When an ultrathin sheet of ordered GaSe₀.₇₅S₀.₂₅ is calculated with DFT-r2SCAN (remark: doubtful), the electron affinity is 3.61 eV.
When RuFeS4 in P2/m is calculated with MACE-MPA-0 (machine-learned potential), the energy of formation is -0.44 eV per atom.
We ran DFT-PBEsol on Sr₂SnTiO₆ in Fm3̄m, no. 225 (remark: doubtful) and found that its mean electron mass is 3.02 electron masses.
We ran HSE06@PBE on GeSiO4 in P21 (-3% uniaxial strain along [100]) and found that its calculated smallest direct gap is 6.116 eV.